{"formula": "Ta₂Sn₂Se₅S₃", "case": "freestanding sheet", "xc": "rSCAN", "remark": "doubtful", "work function [eV]": 5.4}
{"formula": "orthorhombic ZnSiN₂", "sg": "Pna2₁", "case": "(100) surface plane, 5.2 Å film", "xc": "GGA-PBEsol", "ionization energy [eV]": 5.6}
{"formula": "Te₁₁Se", "sg": "P1", "case": "Vac_Te⁰ center (site 4 of 6), 36-atom cell, Te-rich", "xc": "r²SCAN", "remark": "doubtful: it includes the strain energy of another functional's geometry", "formation energy [eV]": 0.8}
{"formula": "LiFe₆Ge₄", "sg": "R-3m", "case": "(0001) surface plane, 19.2 Å film", "xc": "GGA-PBEsol", "work function [eV]": 4.9}